We ran PBE0 on trigonal ordered Sc₀.₅Ga₀.₅N (space group #156) (with the lattice vectors of ScAlN₂) and found that its calculated smallest direct gap is 4.362 eV.